Simulation summary

With r2SCAN, we obtain for Ag9Al2Sn (P4/mmm) a volume-specific absorption cross-section σ_abs/V of a small sphere in H₂O (400–700 nm) of 23 μm²/μm³ and a volume-specific absorption cross-section σ_abs/V of a small sphere in H₂O (700–1350 nm) of 1.8 μm²/μm³.
Calculations on CuAgZn4 (P4/mmm) with r2SCAN yield a DOS at EF of 0.19 per eV per atom.
With r²SCAN+U, we obtain for Fe2Cr(PO4)3 (R-3c) an O 2p orbital occupancy per atom of 5.1 and an O 2p-band center vs. VBM (occupied states) of -2.98 eV.
Calculations on C4H14Cl2N2OV (C2/c) with r²SCAN+rVV10 shifted to the HSE06 gap yield a long-wavelength refractive index of 1.63, a high-frequency dielectric constant of 2.65, a 589 nm refractive index of 1.64, a zero-frequency electronic birefringence Δn(0) of 0.069, a 589 nm birefringence of 0.072 and an Abbe number (νd) of 52.
Calculations on LaPdCuGa2 (P4/nmm) with r2SCAN yield a spectral width of the indefinite-permittivity range of 0.00 eV and a mean imaginary part of the interband dielectric function from 800 to 2500 nm of 36.
With r2SCAN, we obtain for Nb3GaN (Cmcm) an absolute value of the nuclear quadrupole coupling constant of nitrogen of 0.817 MHz and a N NQR frequency ν_NQR (highest line) of 0.758 MHz.
With r²SCAN shifted to the HSE06 gap, we obtain for SrSnO3 (C2221) an index of refraction along a at a wavelength of 589 nm of 1.90, an index of refraction along b at a wavelength of 589 nm of 1.90 and an index of refraction along c at a wavelength of 589 nm of 1.94.
With r2SCAN, we obtain for Ca4Pd2Ga3 (C2/m) an ε″ (interband, 0.5 eV) of 74, an ε″ (interband, 0.75 eV) of 48, an ε″ (interband, 1 eV) of 38, an ε″ (interband, 1.25 eV) of 27, an ε″ (interband, 1.5 eV) of 18 and an ε″ (interband, 2 eV) of 13.